{"compound": "rhombohedral MnNa3H6", "space_group": "R-3", "method": "PBEsol+DMFT", "largest lasting moment of a d shell in the paramagnet [μB]": 2.225, "largest instantaneous moment of a d shell [μB]": 2.505}
{"compound": "cubic VS2", "space_group": "Pa-3", "method": "PBEsol+DMFT", "largest lasting moment of a d shell in the paramagnet [μB]": 2.942, "largest instantaneous moment of a d shell [μB]": 3.114}
{"compound": "HfRhCuZn", "space_group": "I-4m2", "method": "PBEsol+DMFT", "largest lasting moment of a d shell in the paramagnet [μB]": 0.032, "largest instantaneous moment of a d shell [μB]": 1.161, "mass enhancement of the quasiparticles": 1.025}
{"compound": "tetragonal RuTa", "space_group": "P4/nmm", "method": "PBEsol+DMFT", "largest lasting moment of a d shell in the paramagnet [μB]": 0.165, "largest instantaneous moment of a d shell [μB]": 1.529, "mass enhancement of the quasiparticles": 1.159}
{"compound": "rhombohedral V2NbC2", "space_group": "R-3m", "method": "PBEsol+DMFT", "largest lasting moment of a d shell in the paramagnet [μB]": 0.140, "largest instantaneous moment of a d shell [μB]": 1.770, "mass enhancement of the quasiparticles": 1.206}
{"compound": "cubic ZnCuCoZr", "space_group": "F-43m", "method": "PBEsol+DMFT", "largest lasting moment of a d shell in the paramagnet [μB]": 0.708, "largest instantaneous moment of a d shell [μB]": 1.518, "mass enhancement of the quasiparticles": 1.960}
{"compound": "triclinic TiSe2Cl2", "space_group": "P-1", "system": "constrained to the ZrSe2Cl2 lattice", "method": "PBEsol+DMFT", "largest lasting moment of a d shell in the paramagnet [μB]": 0.039, "largest instantaneous moment of a d shell [μB]": 1.383}
{"compound": "tetragonal ordered TiGe0.5Si1.5", "space_group": "P4/mmm", "method": "PBEsol+DMFT", "largest lasting moment of a d shell in the paramagnet [μB]": 0.193, "largest instantaneous moment of a d shell [μB]": 1.646, "mass enhancement of the quasiparticles": 1.129}
{"compound": "B2 AlNi", "method": "PBEsol+DMFT", "largest lasting moment of a d shell in the paramagnet [μB]": 0.050, "largest instantaneous moment of a d shell [μB]": 0.930, "mass enhancement of the quasiparticles": 1.158}
{"compound": "trigonal Mo2Ta2CN", "space_group": "P-3m1", "method": "PBEsol+DMFT", "largest lasting moment of a d shell in the paramagnet [μB]": 0.127, "largest instantaneous moment of a d shell [μB]": 1.778, "mass enhancement of the quasiparticles": 1.092}
{"compound": "cubic InNi4Ge3", "space_group": "Im-3m", "method": "PBEsol+DMFT", "largest lasting moment of a d shell in the paramagnet [μB]": 0.049, "largest instantaneous moment of a d shell [μB]": 0.951, "mass enhancement of the quasiparticles": 1.194}
{"compound": "monoclinic Ga2Ni2YMg", "space_group": "C2/m", "method": "PBEsol+DMFT", "largest lasting moment of a d shell in the paramagnet [μB]": 0.041, "largest instantaneous moment of a d shell [μB]": 0.968, "mass enhancement of the quasiparticles": 1.153}